DFT results

Calculations on an N atom (bonded to 3 Hf at 2.03 to 2.15 Å and 1 Ti at 2.14 Å; 0.1 Å from the defect's centre; 2.1 Å into the amorphous HfO2 from the electrode's outer plane) at an O vacancy (2.2 Å into the amorphous HfO2 from the electrode's outer plane) in a stack of metal-insulator-metal stack (amorphous HfO₂, TiN(001) electrodes) with r²SCAN ΔSCF (remark: atoms' shifts narrowly missed their lab check; one small model of the interface; the stack has a lower, rebuilt form; includes a wider rearrangement of the stack; atoms move off their sites) yield a Fermi-level-referenced N 1s binding energy (calibrated with one measured line) of 396.81 eV and a N 1s CLS vs. the average BE in the defect-free electrode interior of -0.32 eV.
With r²SCAN on r²SCAN+rVV10 geometries, we obtain for a Cl atom (in Cl2Ga; bonded to Ga, and to Ta of the surface; one of 2 alike) of reacted GaCl3 (split into Cl2Ga (on Ta) and Cl (on Ta)) on bare cubic TaN(100), distorted (coverage 0.65 per nm²) (remark: the thin slab distorts; the surface is metastable, as it has a lower form; other products may be lower) a Bader atomic charge q(Cl) in the electronic ground state of -0.67 e, a Bader charge on core-ionised Cl, counting the hole's positive charge of -0.04 e, a core-hole-induced increase in the adsorbate's Bader electron count (overestimates CT) of 0.57 and a range (max − min) of Cl 2p3/2 shifts over like atoms in the initial-state approximation of 0.05 eV.
With r²SCAN ΔSCF, we obtain for an O atom (neighbours Ga at 1.91 Å (which has 4 O), Ga at 1.95 Å (4 O), In at 2.15 Å (5 O); 1.7 Å from the defect) at an O vacancy (charge +2; the missing O was bonded to 1 In and 2 Ga; nearest metals Ga at 1.8 Å, In at 2.1 Å, Ga at 2.6 Å, Ga at 3.2 Å and In at 3.3 Å) in amorphous indium gallium oxide with an atomic In:Ga ratio of 1:2 (remark: not checked against measurements; a learned potential made the glass; includes a lasting rearrangement of the glass; without the cell's charged background, about 0.2 eV higher per unit of positive charge) a XPS chemical shift ΔEb of the O 1s level relative to its mean in the defect-free film of 0.51 eV.
With transition-state theory on PBEsol, we obtain for a single H adatom on bare α-quartz SiO₂(0001), closed by siloxane bridges (remark: the same calculation in r2SCAN+rVV10 missed its lab check on barriers; the search for paths was incomplete; the prefactor is assumed, and may be tenfold off; only a scale, as the barrier is under 3 kT) a rate constant k_hop(25 °C) per path, easiest direction of 5.7e+12 s⁻¹, a rate constant k_hop(100 °C) per path, easiest direction of 7.3e+12 s⁻¹, a rate constant k_hop(250 °C) per path, easiest direction of 1e+13 s⁻¹ and a rate constant k_hop(400 °C) per path, easiest direction of 1.4e+13 s⁻¹.